crystal & symmetry & theory & result \\
\hline
HgS2Zn & Pmn21 & r2SCAN meta-GGA & 5d orbital population per Hg atom (occupied states) 10; mercury 5d band centre (filled states only, valence band top at zero) -6.48 eV; 3d orbital population per Zn atom (occupied states) 10; zinc 3d band centre (filled states only, valence band top at zero) -6.53 eV; 3p orbital population per S atom (occupied states) 5.1; sulfur 3p band centre (filled states only, valence band top at zero) -2.84 eV \\
Ba3In2O9W & P-3m1 & r2SCAN+SOC & spin-splitting energy ΔE (VB) 0.00 meV; valence-band spin-splitting constant 0.00 eV Å; conduction-band spin splitting 0.00 meV; spin-splitting parameter α of the conduction band 0.00 eV Å \\
α-CoSn3 & - & r2SCAN meta-GGA & net magnetization 0.0 μB/atom \\
Ca2AgAu2Zn & Ibam & r2SCAN meta-GGA & L* value 85; CIE 1976 a* coordinate -1; colour coordinate b* 2; CIE 1976 a,b chroma 2 \\
C3H12BiCl3N6S3 & Cc & r2SCAN+rVV10 & calculated direct band gap with SOC 2.67 eV \\
AlB8Nb2Zr & P6/mmm & r2SCAN meta-GGA & reflectivity at 450 nm 50 %; reflectivity at 550 nm 54 %; reflectivity at 633 nm 57 %; reflectivity at 650 nm 57 % \\
Au2MnSn & P4/mmm & r2SCAN meta-GGA & ε′(633 nm) -16; ε2 at 633 nm 26 \\
CsRb(BH4)2 & R-3m & r2SCAN shifted to the HSE06 gap & direct absorption onset at α = 1 μm⁻¹ 7.02 eV; calculated E_onset − Eg 0.14 eV; direct absorption onset at α = 10 μm⁻¹ 7.27 eV; 589 nm absorption coefficient due to k-conserving transitions 0.00 per μm; ideal solar cell efficiency η (thickness L = 0.5 μm, direct absorption) 0.0 % \\